r2SCAN predicts that Pb3HgSTe3 (space group Amm2) (remark: doubtful) has an electron effective mass of 0.24 m₀.
r2SCAN gives MgPb2S2Se (space group I4/mmm) an electron effective mass of 0.28 m₀.
PBEsol gives InScO3 (space group Imma) an electron effective mass of 0.32 m₀.
HISS+SOC predicts that Zn2SnTe3Se (space group Cm) has an electron effective mass of 0.15 m₀.
AM05 gives SnTaSbO6 (space group C2) an electron effective mass of 0.44 m₀.
r2SCAN gives Rb2AuCl (space group R-3m) an electron effective mass of 0.45 m₀.
mBJ gives NaMg4PAs2 (space group P4/mmm) an electron effective mass of 0.47 m₀.
r2SCAN predicts that BaAlGaO4 (space group P1) has an electron effective mass of 0.42 m₀.
r2SCAN gives InAlBAs3 (space group Pmn21) an electron effective mass of 0.37 m₀.
r2SCAN gives PbHg2ZnTe4 (space group R3m) an electron effective mass of 0.10 m₀.
MS0 predicts that CaLa2O4 (space group Fd-3m) has an electron effective mass of 0.90 m₀.
PBEsol gives ZnAl2HfO6 (space group R3) an electron effective mass of 0.41 m₀.
PBEsol predicts that CaPbHf2O6 (space group Imm2) has an electron effective mass of 0.51 m₀.
TM predicts that MgHg2Se2Te (space group Imm2) (remark: doubtful: the gap is so narrow that the bands may be inverted) has an electron effective mass of 0.04 m₀.
LDA predicts that CsAuICl (space group Cm) has an electron effective mass of 0.61 m₀.
vdW-DF predicts that InGaSSe (space group P6_3mc) has an electron effective mass of 0.15 m₀.